Simulation summary

Task: estimate the DD-PBE0 on HSE06 geometries result for carbon on the nitrogen site (C_N) in AlN (charge +2, spin 1/2, about Cs symmetry, nucleus: Al with 3 N at 1.85 to 1.88 Å and 1 C at 1.95 Å, 1.95 Å from the atom with the most spin) (remark: this charge is never the stable one; the ground state is unsure; the isotropic part lacks core polarization).
Answer: isotropic ²⁷Al hyperfine coupling a -21.0 MHz and axial ²⁷Al hyperfine coupling b (A∥ = a + 2b) -0.37 MHz

Task: estimate the PBE0-D3(BJ) on r2SCAN+rVV10 geometries result for the reaction Si-C + HBr → Si-Br + H-C of one molecule with one Si-C bond in non-crystalline SiBCN with 8 atom % H (represented by Si₂₈B₂₄N₅₄C₈H₁₀) (at one 1.77 Å bond picked for a low product, with the attacked Si bonded to 2 N and 1 C, and the leaving C to 1 B and 2 Si at angles of 110° and 117° to the bond) (remark: the glass is a bond-switching model; this glass's gap and easiest reactions may be those of defects; the molecule splits at another bond first; the attacked bond doesn't fully break).
Answer: theoretical gap of the cell at Γ (in the product) 3.93 eV